Compound  Space group  Theory  Result
Hf4Bi2AsP  P-3m1  r²SCAN  plasma frequency 2.35 eV; Fermi velocity vF (rms) 4.08 ×10⁵ m/s; λ × ρ0 42.1 ×10⁻¹⁶ Ω m²; lowest Drude plasma frequency 2.04 eV; ħω_p (max) 2.49 eV; resistivity × MFP along the best axis 36.9 ×10⁻¹⁶ Ω m²
Cs2Rb3TlCl6  C2/m  r²SCAN+rVV10 shifted to the HSE06 gap  direct optical absorption onset E_onset at 1 μm⁻¹ 5.28 eV; calculated onset energy in excess of the band gap Eg 0.06 eV; direct optical absorption onset E_onset at 10 μm⁻¹ 5.65 eV; linear absorption coefficient (direct transitions, 589 nm) 0.00 per μm; photovoltaic efficiency limit of a 0.5 μm film from direct optical transitions 0.0 %
VAuGa  P21/m  r²SCAN  plasma frequency 3.57 eV; Fermi velocity vF (rms) 5.50 ×10⁵ m/s; λ × ρ0 24.1 ×10⁻¹⁶ Ω m²; lowest Drude plasma frequency 2.15 eV; ħω_p (max) 4.66 eV; resistivity × MFP along the best axis 15.6 ×10⁻¹⁶ Ω m²
Hf3PdC  Cmcm  r²SCAN  DOS at EF 0.55 per eV per atom